DFT results

compound, system, method, remark, result
pristine Ru(0001), "O atom (in Cl3OW; bonded to W, and to Ru of the surface) of reacted WOCl4 (split into Cl3OW (on Ru) and Cl (on Ru)), surface coverage 0.99 nm⁻²", RPBE ΔSCF on r²SCAN+rVV10 geometries, "its lab check passed, but had no case like this; other products may be lower", O 1s core-level binding energy relative to EF (calibrated against one experimental peak) 530.32 eV
hydrogen atom transfer from adsorbed cyclo[CH2CH2CHCHCH] to the Al/Sc-terminated Al3Sc(111) surface to leave adsorbed cyclopentadiene, -, rev-vdW-DF2, this method missed its lab check, reaction barrier measured from the adsorbed reactant 0.38 eV
"added Sn atom in organosilicate glass (SiCOH), methyl-to-silicon ratio 2:3", "energetically preferred site of each cell, arithmetic mean over cells", r²SCAN, not checked against measurements; the glass is a bond-switching model, (+2/+1) double donor level above the valence band 1.90 eV; (+1/0) donor level above the valence band 2.79 eV
surface reaction SiCl2CH2CHCH2* → SiClCH2CHCH2* + Cl* on the Si-terminated PtSi(011) surface (axes b < a < c), -, harmonic transition-state theory on rev-vdW-DF2, this method missed its lab check on barriers, "lg(k_fwd/s⁻¹) at 200 °C 11.7; lg(k_fwd/s⁻¹) at 300 °C 11.9; lg(k_fwd/s⁻¹) at 400 °C 12.1; log10 of the site-normalized backward rate constant in s⁻¹ at unit coverages, 300 °C 7.5"